First-principles data

compound & space group & lab value & functional & E_f [eV per atom] \\
\hline
Li2SnS3 & C2/c & - & r2SCAN+rVV10 & -1.1 \\
DyNi2P2 & I4/mmm, no. 139 & - & DFT (PBEsol) & -1.1 \\
LiAlGeSe4 & I-4, no. 82 & - & r2SCAN+rVV10 & -0.8 \\
PrNi2P2 & I4/mmm & - & DFT (r2SCAN) & -1.0 \\
W11Cr5 & Pm, no. 6 & - & DFT (PBEsol) & 0.1 \\
ZrMoN2 & P-6m2, no. 187 & - & DFT (r2SCAN) & -1.0 \\
In31GaSe32S16 & Cm, no. 8 & - & HSEsol & -0.6 \\
NbCo6Al5 & Cmmm, no. 65 & - & DFT (r2SCAN) & -0.5 \\
Pt5Sn2 & P4/mmm & - & DFT (r2SCAN) & -0.4 \\
NaAcS2 & I41/amd & - & r2SCAN+rVV10 & -2.1 \\
TiVSiC & P-3m1, no. 164 & - & DFT (r2SCAN) & -0.7 \\
BaHf4Se8 & R-3m, no. 166 & - & DFT (r2SCAN) & -1.7 \\
anti-Ruddlesden–Popper Ca4As2O & I4/mmm & - & DFT (r2SCAN) & -2.0 \\
SrGa2S4 & Fddd & - & DFT (r2SCAN) & -1.4 \\
ZnMn2O4 & I41/amd & formation enthalpy = -1337 kJ/mol, or -1.9796 eV/atom (hetaerolite, 298.15 K) & r2SCAN+U & -2.0 \\
YMgCo2Ni2 & Imm2, no. 44 & - & r2SCAN+rVV10 & -0.2 \\